gaseous RuI2(CO)3⁻, anion of: tricarbonyldiiodoruthenium by ωB97M-V//ωB97X-D3(BJ) -> spin degeneracy of the electronic ground state 2
gaseous MoI by ωB97M-V//PBE0-D3(BJ) -> ground-spin-state multiplicity 6
gaseous PtCl2(CO)2 by ωB97M-V//PBE0-D3(BJ) -> spin multiplicity of the most stable electronic state 1
gaseous WO(OH)2, name: dihydroxooxotungsten by ωB97M-V//ωB97X-D3(BJ) -> spin degeneracy of the electronic ground state 1
gaseous Ti(NH2)2⁺, cation of: diamidotitanium by ωB97M-V//ωB97X-D3(BJ) -> spin degeneracy of the electronic ground state 2
gaseous Mn(guan)2, guan: N,N'-diisopropyl-2-dimethylamidoguanidinato by ωB97M-V//PBE0-D3(BJ) -> ground-spin-state multiplicity 6
gaseous V(OMe)2⁺, cation of: dimethoxovanadium by ωB97M-V//ωB97X-D3(BJ) -> spin degeneracy of the electronic ground state 3
gaseous MoCl4F by ωB97M-V//ωB97X-D3(BJ) -> ground-state spin degeneracy 2S+1 2
gaseous SiF(NH3)⁻, in loosely held pieces, anion of: amminefluorosilicon by ωB97M-V//ωB97X-D3(BJ) -> spin degeneracy of the electronic ground state 3
gaseous TiCl2(OtBu)⁻, anion of: (tert-butoxo)dichlorotitanium by ωB97M-V//ωB97X-D3(BJ) -> spin degeneracy of the electronic ground state 3
gaseous MoCp2Me⁺, cation of: bis(cyclopentadienyl)(methyl)molybdenum by ωB97M-V//ωB97X-D3(BJ) (remark: a ground state's spin is unsure) -> spin degeneracy of the electronic ground state 3
gaseous Rh(Me-amd)(C2H4)⁺, cation of: (N,N'-dimethylacetamidinato)(ethylene)rhodium by ωB97M-V//ωB97X-D3(BJ) -> spin degeneracy of the electronic ground state 2
gaseous Ge(NMe2)3 by ωB97M-V//PBE0-D3(BJ) -> ground-spin-state multiplicity 2
gaseous ReCl2 by ωB97M-V//PBE0-D3(BJ) -> ground-spin-state multiplicity 6
gaseous ClF2⁺, cation of: chlorine difluoride by ωB97M-V//ωB97X-D3(BJ) -> spin degeneracy of the electronic ground state 1
gaseous RuF5⁻, anion of: ruthenium pentafluoride by ωB97M-V//ωB97X-D3(BJ) (remark: a ground state's spin is unsure) -> spin degeneracy of the electronic ground state 5